crystal  symmetry  system  expt.  functional  remark  result
TaW₂B  Pmmn, #59  (107)-oriented surface  -  DFT (r2SCAN)  -  work function Φ 4.78 eV
PbBiCuTeSe₂  Pnma, #62  -  -  hybrid DFT (HSE06)  -  calculated band-gap energy 0.81 eV
LiF  Fm-3m  -  electronic permittivity = 1.96  DFT (r2SCAN)  -  ion-clamped dielectric constant (r²SCAN) 1.99
Pd₃Pb₂Sb  P6₃/mmc, #194  (10-13)-oriented surface  -  DFT (PBEsol)  -  work function Φ 4.21 eV
Ca₂YTe₃  P4/nmm, #129  pair: Ca Y  -  PET-MAD, in a cluster expansion on structures that the potential relaxed and DFT didn't  -  ordering energy from an MLIP-based cluster expansion 22 meV per atom
TaVIr2Ge2  I-42d  (112) surface  -  DFT (r2SCAN)  may be polar  specific surface energy 2.12 J/m²
Cs₂Pt  P6₃/mmc, #194  spin polarization neglected  -  r²SCAN+rVV10  -  ΔEf -0.09 eV atom⁻¹
Ir4Zn3Al  Im-3m  -  -  DFT (r2SCAN)  -  compression modulus 239 GPa